crystal & symmetry & case & theory & result \\
\hline
BaNbO3 & P63/mmc, no. 194 & Cs_Ba (site 1 of 2), sublattice concentration 1/6 & AM05 & substitution energy 2.09 eV \\
Al2O3 (aluminum(III) oxide) & - & (0001)-oriented slab, ~11 Å thick, outermost Al replaced by In & HSE06@PBE & calculated bandgap 3.69 eV \\
ordered Mg2Sn0.5Si0.5O4 & P2/m, no. 10 & Si_Mg⁰ (6-fold site), 28 atoms per supercell & DFT-PBE & mean outward NN displacement Δr around the defect 0.060 Å; largest displacement magnitude among host-lattice atoms 0.518 Å \\
Li2TaNbO6 & R3 & neutral Li vacancy (site 1 of 2), 40-atom cell, from the pure elements & DFT-PBEsol & formation energy E_f 5.17 eV \\
AlBN2 & P3m1, no. 156 & - & PW91 & calculated minimum direct band gap 5.062 eV \\
TaW2N3(11-20) slab & P-6m2, no. 187 & 4.4 Å slab & DFT-PBE & density of states within about 0.2 eV of the Fermi energy 0.715 states/eV per atom \\
diamond cubic elemental silicon(111) slab & Fd-3m, no. 227 & slab thickness 6.3 Å, H-passivated & TPSS & ionization potential 5.00 eV \\
SrZn2As2(11-20) slab & P-3m1, no. 164 & 4.3 Å slab & DFT-PBE & calculated minimum direct band gap 1.327 eV \\